With r²SCAN, we obtain for WSi2 (C11b), (114)[1-10] symmetric tilt GB, S on W site (replacing W at the most compressed boundary site, coverage of one solute atom per 0.82 nm²) (remark: not checked against measurements) a segregation energy from a substitutional site in bulk WSi2 (negative if bound) of -0.33 eV.